DFT results

With r2SCAN, we obtain for an O atom (bonded to 1 In, 1 Ga and 1 Zn; to 2 In, 1 Ga and 1 Zn without the defect; 2.85 Å from the defect) at an O vacancy (charge 0; the missing O was bonded to 1 In, 2 Ga and 1 Zn; nearest metals In at 1.7 Å, Ga at 2.0 Å, Zn at 2.1 Å, Ga at 2.2 Å and In at 3.7 Å) in a-In–Ga–Zn–O with cation ratio In:Ga:Zn = 3:1:2 (remark: such values missed their lab check; a learned potential made the glass; it may ionize in a larger cell; the sign means little, as η is near 1) a ¹⁷O quadrupole coupling C_Q (eQV_zz/h) of 4.59 MHz and a ηQ of 0.95.

Calculations on an O atom (bonded to 2 Ga and 1 Zn at 1.87 to 2.20 Å) in amorphous In-Ga-Zn oxide (In:Ga:Zn = 1:3:2) (defect-free, quenched sample 1) with LAK on r²SCAN geometries (remark: such values missed their lab check; a learned potential made the glass) yield a ¹⁷O quadrupole coupling C_Q (eQV_zz/h) of 5.37 MHz.

With LAK on r²SCAN geometries, we obtain for an O atom (bonded to 3 In at 2.03 to 2.18 Å) in amorphous In-Ga-Zn oxide (In:Ga:Zn = 4:2:3) (defect-free, quenched sample 6) (remark: such values missed their lab check; a learned potential made the glass) a ¹⁷O quadrupole coupling C_Q (eQV_zz/h) of 4.67 MHz.

With LAK on r²SCAN geometries, we obtain for an O atom (bonded to 1 In and 3 Zn; to 2 In and 2 Zn without the defect; 2.92 Å from the defect) at an O vacancy holding one H (charge -1; as H on metal; the missing O was bonded to 1 In, 1 Ga and 1 Zn; nearest metals Zn at 1.5 Å, Ga at 2.0 Å, In at 2.8 Å, In at 3.2 Å and Ga at 3.3 Å) in a-InGaZnO₄ (cooling rate 270 K/ps) (remark: such values missed their lab check; a learned potential made the glass; it may ionize in a larger cell; metals trap two of the electrons, and in HSE06 such forms are almost never as stable as charge +1) a ¹⁷O quadrupole coupling C_Q (eQV_zz/h) of 2.88 MHz.

Calculations on an O atom (bonded to 1 In and 3 Zn; 3.15 Å from the defect) at an O vacancy holding one H (charge -1; as H on metal; the missing O was bonded to 4 Zn; nearest metals Zn at 1.9 Å, Zn at 2.1 Å, Zn at 2.1 Å, Zn at 2.8 Å and Zn at 3.0 Å) in a-In–Ga–Zn–O with cation ratio In:Ga:Zn = 1:1:4 with HSE06 on r²SCAN geometries (remark: such values missed their lab check; a learned potential made the glass; it may ionize in a larger cell; metals trap two of the electrons, and in HSE06 such forms are almost never as stable as charge +1; the sign means little, as η is near 1) yield a ¹⁷O quadrupole coupling C_Q (eQV_zz/h) of -3.77 MHz.

Calculations on an O atom (bonded to 1 In, 1 Ga and 1 Zn; 3.39 Å from the defect) at an O vacancy (charge +2; the missing O was bonded to 1 In and 3 Zn; nearest metals Zn at 2.2 Å, Zn at 2.6 Å, In at 2.7 Å, Zn at 2.7 Å and Zn at 3.3 Å) in a-In–Ga–Zn–O with cation ratio In:Ga:Zn = 3:1:1 with LAK on r²SCAN geometries (remark: such values missed their lab check; a learned potential made the glass) yield a ¹⁷O quadrupole coupling C_Q (eQV_zz/h) of 4.60 MHz.

With HSE06 on r²SCAN geometries, we obtain for an O atom (bonded to 2 In and 1 Ga; 3.00 Å from the defect) at an O vacancy (charge 0; the missing O was bonded to 3 In and 1 Ga; nearest metals In at 1.8 Å, Ga at 1.9 Å, In at 2.6 Å, In at 3.4 Å and In at 3.6 Å) in a-In–Ga–Zn–O with cation ratio In:Ga:Zn = 2:1:1 (remark: such values missed their lab check; a learned potential made the glass) a ¹⁷O quadrupole coupling C_Q (eQV_zz/h) of 4.63 MHz.

With r2SCAN, we obtain for an O atom (bonded to 3 In at 2.06 to 2.08 Å) in a-In–Ga–Zn–O with cation ratio In:Ga:Zn = 5:1:3 (melt-quench model no. 3, without defects) (remark: such values missed their lab check; a learned potential made the glass) a ¹⁷O quadrupole coupling C_Q (eQV_zz/h) of 4.73 MHz and a ηQ of 0.30.

Calculations on an O atom (bonded to 1 In and 2 Ga; 2.57 Å from the defect) at interstitial H (charge +1; as a hydroxyl; nearest metals Ga at 2.4 Å, In at 2.6 Å, Ga at 2.9 Å, In at 3.0 Å and In at 3.2 Å) in amorphous In-Ga oxide (In:Ga = 1:1) with LAK on r²SCAN geometries (remark: such values missed their lab check; a learned potential made the glass) yield a ¹⁷O quadrupole coupling C_Q (eQV_zz/h) of 5.25 MHz.

With LAK on r²SCAN geometries, we obtain for an O atom (bonded to 4 Zn; 3.33 Å from the defect) at interstitial H (charge +1; as a hydroxyl; nearest metals Zn at 2.4 Å, Zn at 2.5 Å, Zn at 2.5 Å, Zn at 2.6 Å and Ga at 2.8 Å) in a-In–Ga–Zn–O with cation ratio In:Ga:Zn = 1:3:6 (remark: such values missed their lab check; a learned potential made the glass) a ¹⁷O quadrupole coupling C_Q (eQV_zz/h) of 1.72 MHz.

Calculations on an O atom (bonded to 1 In and 3 Zn at 1.98 to 2.22 Å) in amorphous In-Zn mixed oxide with a molar In-to-Zn ratio of 5:1 (melt-quench model no. 2, without defects) with LAK on r²SCAN geometries (remark: such values missed their lab check; a learned potential made the glass) yield a ¹⁷O quadrupole coupling C_Q (eQV_zz/h) of -2.95 MHz.

Calculations on an O atom (bonded to 2 In and 2 Ga; 4.00 Å from the defect) at interstitial H (charge -1; as a hydroxyl; nearest metals Ga at 2.3 Å, Ga at 2.4 Å, Ga at 2.5 Å, In at 2.5 Å and In at 2.8 Å) in a-In–Ga–Zn–O with cation ratio In:Ga:Zn = 2:3:1 with HSE06 on r²SCAN geometries (remark: such values missed their lab check; a learned potential made the glass; it may ionize in a larger cell; metals trap two of the electrons, and in HSE06 such forms are almost never as stable as charge +1) yield a ¹⁷O quadrupole coupling C_Q (eQV_zz/h) of -2.35 MHz.

With r2SCAN, we obtain for an O atom (bonded to 2 Ga and 1 Zn; 2.75 Å from the defect) at an O vacancy holding one H (charge +1; as H on metal; the missing O was bonded to 2 Ga and 2 Zn; nearest metals Ga at 1.8 Å, Zn at 2.0 Å, Ga at 2.5 Å, Zn at 2.7 Å and Zn at 2.9 Å) in amorphous Ga-Zn mixed oxide with a molar Ga-to-Zn ratio of 1:1 (remark: such values missed their lab check; a learned potential made the glass) a ¹⁷O quadrupole coupling C_Q (eQV_zz/h) of -3.83 MHz and a ηQ of 0.88.

With r2SCAN, we obtain for an O atom (bonded to 2 In and 2 Ga at 1.92 to 2.32 Å) in amorphous In-Ga mixed oxide with a molar In-to-Ga ratio of 1:2 (melt-quench model no. 2, without defects) (remark: such values missed their lab check; a learned potential made the glass) a ¹⁷O quadrupole coupling C_Q (eQV_zz/h) of 3.35 MHz and a ηQ of 0.24.

With LAK on r²SCAN geometries, we obtain for an O atom (bonded to 1 In and 3 Zn; 2.66 Å from the defect) at an O vacancy holding one H (charge +1; as H on metal; the missing O was bonded to 2 In and 2 Zn; nearest metals In at 1.9 Å, Zn at 2.5 Å, In at 2.6 Å, Zn at 3.0 Å and Zn at 3.4 Å) in amorphous In-Ga-Zn oxide (In:Ga:Zn = 1:1:2) (remark: such values missed their lab check; a learned potential made the glass) a ¹⁷O quadrupole coupling C_Q (eQV_zz/h) of 2.50 MHz.

With r2SCAN, we obtain for an O atom (bonded to 2 Ga and 1 Zn; 3.70 Å from the defect) at an O vacancy (charge 0; the missing O was bonded to 2 Ga and 2 Zn; nearest metals Ga at 1.5 Å, Ga at 1.7 Å, Zn at 2.5 Å, Zn at 2.6 Å and Ga at 3.3 Å) in amorphous Ga-Zn oxide (Ga:Zn = 5:1) (remark: such values missed their lab check; a learned potential made the glass) a ¹⁷O quadrupole coupling C_Q (eQV_zz/h) of 4.37 MHz and a ηQ of 0.47.